According to r2SCAN meta-GGA, Sr4SbPBr2 in I-4m2, No. 119 (at 4 GPa) has a volumetric strain of -10.42 %.
According to HSE06+D3, ZrCl4 in I-42m, No. 121 (at 8 GPa) has a volumetric strain of -34.40 %.